Computed values

Zn3AlSbTe3 (Pmn2_1, #31) was studied in DFT (r2SCAN), where its volume equals 28.8 Å³ per atom.
Within r2SCAN+rVV10, the (001) surface plane of NdHf3S6 (Cmcm, #63) is found to have a work function of 2.15 eV.
Within DFT (r2SCAN), Ti2AlC MAX phase (spin-orbit: if heavy) is found to have a resistivity at 300 K of a square wire 8 nm wide in r2SCAN, with any correction for spin-orbit coupling of 16.9 μΩ cm.
Within DFT (r2SCAN), Pb8Bi (I4/mmm) is found to have a shear modulus of 9 GPa and a Young's modulus of 26 GPa.
Within DFT (r2SCAN), Co2Ni (Pnma, #62) is found to have a largest atomic moment of 2.01 μB, a magnetisation of 1.60 T, a size of the spin polarisation at Fermi level of 68 % and a lead of parallel spins over the best other order of 161 meV per magnetic atom.
Within r2SCAN+rVV10, the (210) surface plane of Sr2Sn (Pnma, #62) is found to have a surface energy of 0.72 J/m².
aluminum(III) oxide (Pna2_1, #33) was studied in Boltzmann equation in the hybrid HSE06, where its share of the lattice thermal conductivity that is tunnelling between modes at 300 K by the Boltzmann equation in HSE06 equals 13.48 %, its ratio of the best direction's lattice thermal conductivity to the worst's at 300 K by the Boltzmann equation in HSE06 equals 1.45, its lattice thermal conductivity in its worst direction at 300 K by the Boltzmann equation in HSE06 equals 7.02 W/(m K), its mean width of the phonons, as a share of their frequency, at 300 K by the Boltzmann equation in HSE06 equals 1.21 %, its mean lattice thermal conductivity at 300 K by the Boltzmann equation in HSE06 equals 8.35 W/(m K) and its mean lattice thermal conductivity in HSE06 at 300 K in grains of 20 nm equals 4.3 W/(m K). Measurements on Al2O3 (α, R-3c) find a thermal conductivity of 36 W/(m K) (300 K).
The (100) surface of Ag2CdSiTe2Se2 (C2) was studied in r2SCAN+rVV10, where its ionization energy equals 5.00 eV.
Within an independent-particle absorption spectrum (r2SCAN+rVV10, shifted to HSE06's gap), MgP3Te (P21) is found to have a computed height of the onset of absorption above the band gap of 0.00 eV, a birefringence at 589 nm of 0.176 and a refractive index at 589 nm of 2.96.
Within r2SCAN+rVV10, Ba5O4 (I4/m, #87) is found to have a density of 5.80 g/cm³, a cohesive energy of 4.96 eV/atom and a states at Fermi level of 0.316 per eV per atom.
Within r2SCAN+rVV10, nitryl fluoride (C2/c, #15) is found to have a magnetic moment of 0.00 μB per atom.
BeB4S7 (Cc, #9) was studied in DFT (r2SCAN), where its computed least direct gap equals 3.07 eV.
Within DFT (r2SCAN), ScTiN2 (C2/m, #12) is found to have a resistivity at 300 K of a square wire 8 nm wide in r2SCAN, with any correction for spin-orbit coupling of 29.7 μΩ cm, a Drude lifetime of the electrons at 300 K in r2SCAN, with any correction for spin-orbit coupling of 10.1 fs, a phonon-limited resistivity at 77 K by Ziman's formula in r2SCAN, with any correction for spin-orbit coupling of 1.02 μΩ cm, a plasma energy in r2SCAN, with any correction for spin-orbit coupling of 5.11 eV, a rise of the phonon-limited resistivity with temperature at 300 K of 0.475 % per K and a ratio of the highest to the lowest resistivity by direction in r2SCAN, with any correction for spin-orbit coupling of 1.34.
ScBO3 (C2/c) was studied in DFT (r2SCAN), where its shear modulus equals 111 GPa and its Young's modulus equals 280 GPa.
Within DFT (r2SCAN), Y5Cu2Bi (I4/mcm, #140) is found to have a volume of 25.9 Å³ per atom.
Within DFT (r2SCAN), SrLaSn2SiP3S12 (P1, #1) is found to have a bulk modulus of 29 GPa.